Calculated properties

interstitial H in amorphous InGaZnO4 of low density (5.24 g/cm³), 168-atom sample no. 6 / DD-PBE0 + transition-state theory with r2SCAN prefactors (remark: a learned potential made the glass; the activation energy is too high, to judge by measurements) / activation energy of the defect's diffusivity (charge +1, 100 to 400 °C): 1.42 eV / log10 of the diffusivity's Arrhenius prefactor in cm²/s (charge +1, 100 to 400 °C): -1.6
H_i defect in amorphous In-Ga-Zn oxide, cation ratio In:Ga:Zn = 2:1:2, simulation cell of 161 atoms, sample ID 3 / HISS + transition-state theory with r2SCAN prefactors (remark: a learned potential made the glass; the activation energy is too high, to judge by measurements) / activation energy of the defect's diffusivity (charge +1, 100 to 400 °C): 1.10 eV / log10 of the diffusivity's Arrhenius prefactor in cm²/s (charge +1, 100 to 400 °C): -1.6